amorphous Sn0.8Ta0.2O2.1 on GaN; r2SCAN with hybrid band edges (remark: a learned potential made the glass); ΔE_v (barrier for holes): 1.167 eV
crystalline IrRe on amorphous Al2O3 with 7 O/nm² between them; r2SCAN with HSE06 band edges (remark: a learned potential made the glass; doubtful); p-type SBH: 2.675 eV
crystalline Hf3YC4–amorphous zirconia interface, with 2 interfacial O atoms per nm²; r2SCAN with HSE06 band edges (remark: a learned potential made the glass; doubtful); p-type SBH: 4.381 eV
Zr3Pd on amorphous HfO2; r2SCAN with HSE06 band edges (remark: a learned potential made the glass; doubtful); p-type SBH: 4.379 eV
amorphous Si0.7Ca0.3O1.03N0.44 gate dielectric on gallium nitride; r2SCAN with hybrid band edges (remark: a learned potential made the glass); ΔE_v (barrier for holes): 0.478 eV
crystalline AlTc on amorphous Al2O3 with 7 O/nm² between them; r2SCAN with HSE06 band edges (remark: a learned potential made the glass; doubtful); p-type SBH: 3.971 eV
amorphous AlO1.09N0.27 gate dielectric on gallium nitride; r2SCAN with hybrid band edges (remark: a learned potential made the glass); ΔE_v (barrier for holes): 0.592 eV
crystalline Nb3Al on amorphous ZrO2 with 4.5 O/nm² between them; r2SCAN with HSE06 band edges (remark: a learned potential made the glass; doubtful); p-type SBH: 4.005 eV
amorphous Si0.7Sc0.3O1.85 on GaN; r2SCAN with hybrid band edges (remark: a learned potential made the glass); ΔE_v (barrier for holes): 1.762 eV
cadmium (0001) (P63/mmc) contact to bismuth germanate (100) (I-43d); r2SCAN+rVV10 with HSE06 band edges (remark: this method failed a lab check: a barrier's change between two metals on one substrate); p-type SBH: 3.18 eV
NbTa–amorphous hafnium silicate interface; r2SCAN with HSE06 band edges (remark: a learned potential made the glass; doubtful); p-type SBH: 4.652 eV
Cr3Hf on amorphous HfO2; r2SCAN with HSE06 band edges (remark: a learned potential made the glass; doubtful); p-type SBH: 4.152 eV
amorphous Zr0.7Ti0.3O1.71N0.19 on 4H-SiC; r2SCAN with hybrid band edges (remark: a learned potential made the glass); ΔE_v (barrier for holes): 1.497 eV
crystalline TiAlN2–amorphous hafnium silicate interface, with 2 interfacial O atoms per nm²; r2SCAN with HSE06 band edges (remark: a learned potential made the glass; doubtful); p-type SBH: 4.399 eV
crystalline AlNb–amorphous zirconia interface, with 4.5 interfacial O atoms per nm²; r2SCAN with HSE06 band edges (remark: a learned potential made the glass; doubtful); p-type SBH: 4.063 eV
amorphous Ta0.9Nb0.1O2.5 gate dielectric on gallium nitride; r2SCAN with hybrid band edges (remark: a learned potential made the glass); ΔE_v (barrier for holes): 1.259 eV
Pd3Ta–amorphous silica interface; r2SCAN with HSE06 band edges (remark: a learned potential made the glass; doubtful); p-type SBH: 4.858 eV
tantalum–amorphous zirconia interface; r2SCAN with HSE06 band edges (remark: a learned potential made the glass; doubtful); p-type SBH: 3.948 eV
largely disordered TiTl on amorphous HfO2 with 4.5 O/nm² between them; r2SCAN with HSE06 band edges (remark: a learned potential made the glass; doubtful); p-type SBH: 4.154 eV
crystalline Ir3Mg–amorphous alumina interface, with 7 interfacial O atoms per nm²; r2SCAN with HSE06 band edges (remark: a learned potential made the glass; doubtful); p-type SBH: 2.931 eV
crystalline Mo3Ru–amorphous hafnium oxide interface, with 2 interfacial O atoms per nm²; r2SCAN with HSE06 band edges (remark: a learned potential made the glass; doubtful); p-type SBH: 3.661 eV
amorphous Hf0.9In0.1O1.95 on GaN; r2SCAN with hybrid band edges (remark: a learned potential made the glass); ΔE_v (barrier for holes): 1.193 eV
LaZr–amorphous silica interface; r2SCAN with HSE06 band edges (remark: a learned potential made the glass; doubtful); p-type SBH: 6.038 eV
CrIr on amorphous HfO2; r2SCAN with HSE06 band edges (remark: a learned potential made the glass; doubtful); p-type SBH: 3.494 eV
amorphous BLaO3 on 4H-SiC; r2SCAN with hybrid band edges (remark: a learned potential made the glass); ΔE_v (barrier for holes): 2.16 eV
largely disordered La3Mg–amorphous zirconia interface; r2SCAN with HSE06 band edges (remark: a learned potential made the glass; doubtful); p-type SBH: 4.409 eV
crystalline Mo3AlC4–amorphous hafnium oxide interface, with 4.5 interfacial O atoms per nm²; r2SCAN with HSE06 band edges (remark: a learned potential made the glass; doubtful); p-type SBH: 3.878 eV
largely disordered cadmium–amorphous hafnium oxide interface, with 7 interfacial O atoms per nm²; r2SCAN with HSE06 band edges (remark: a learned potential made the glass; doubtful); p-type SBH: 2.875 eV
crystalline Nb3YC4–amorphous hafnium silicate interface, with 7 interfacial O atoms per nm²; r2SCAN with HSE06 band edges (remark: a learned potential made the glass; doubtful); p-type SBH: 4.655 eV
Ir3In–amorphous zirconia interface; r2SCAN with HSE06 band edges (remark: a learned potential made the glass; doubtful); p-type SBH: 3.639 eV
MgZr–amorphous silica interface; r2SCAN with HSE06 band edges (remark: a learned potential made the glass; doubtful); p-type SBH: 6.012 eV
crystalline Nb3Ir on amorphous HfO2 with 4.5 O/nm² between them; r2SCAN with HSE06 band edges (remark: a learned potential made the glass; doubtful); p-type SBH: 3.849 eV